PBE+D4 gives BiTe3 (R3m) a heat of formation of 0.02 eV/atom.

DFT-LDA predicts that Ga2SbF (P-6m2) has a cell volume per atom of 22.9 Å^3/atom.